Simulation summary

1. AlSb [No. 216], substitutional Ge on the Al site at the Al-core 90° Shockley partial, Burgers vector 1/6⟨112⟩, line along ⟨110⟩, glide plane (111), core structure: glide set, with the double-period reconstruction, one defect per 17.5 Å of line: r2SCAN distance from Ge to its nearest atom (at the core, charge +1) 2.62 Å, Löwdin charge of Ge (at the core, charge +1) -0.11 e, distance of its best site from the core's centre (charge +1) 3.1 Å, excess Voronoi volume of its best site in the clean core (charge +1) 1.4 %
2. interstitial Ge impurity in a-Si:H with hydrogen concentration of 10 at.%, charge +2, mean over cells' lowest sites: r2SCAN (remark: this method missed its lab check; a learned potential made the glass; charge or spin leaves the guest in some cells) distance from Ge to its nearest atom 2.40 Å
3. Ge interstitial in amorphous SiOCN with an H content of 11%, charge 0, mean over cells' lowest sites: r2SCAN (remark: this method missed its lab check; the glass is a bond-switching model) distance from Ge to its nearest atom 1.72 Å
4. Ge interstitial in a-Ta2O5, charge +2, mean over cells' lowest sites: r2SCAN (remark: this method missed its lab check; a learned potential made the glass) distance from Ge to its nearest atom 1.88 Å
5. SiC [P63mc], Ge on Si's site at the Si core of the basal 90° Shockley partial, 4H polytype, Burgers vector 1/3⟨1-100⟩, line along ⟨11-20⟩, glide plane (0001), core structure: glide set, with the single-period reconstruction, one defect per 12.3 Å of line: r2SCAN distance from Ge to its nearest atom (in the bulk, charge 0) 1.95 Å, Löwdin charge of Ge (in the bulk, charge 0) 0.89 e, relaxation volume (in the bulk, charge 0) 3.0 Å³
6. GaN [P63mc], Ge on Ga's site at the threading edge (a-type) dislocation, Burgers vector 1/3⟨11-20⟩, line along [0001], glide plane (1-100), core structure: 8 ring, one defect per 10.4 Å of line: r2SCAN distance from Ge to its nearest atom (in the bulk, charge +1) 1.88 Å, Löwdin charge of Ge (in the bulk, charge +1) 1.26 e